First-principles data

At the HSE06 + SOC level, Ge0.25Si0.75/Ge0.75Si0.25 on Ge0.25Si0.75(001) shows a conduction band offset ΔE_c (positive if lower in Ge0.25Si0.75) of 0.227 eV, a valence band offset ΔE_v (positive if lower in Ge0.75Si0.25) of -0.519 eV, a calculated band gap E_g of Ge0.25Si0.75 of 1.02 eV and a calculated band gap E_g of Ge0.75Si0.25 of 0.728 eV.
At the a dielectric-dependent hybrid + SOC level, NaSbO3/Ba0.5Sr0.5Ti0.25Ge0.75O3 on SrTiO3(001) (remark: this method failed a lab check: barrier for electrons) shows a conduction band offset ΔE_c (positive if lower in NaSbO3) of 1.44 eV.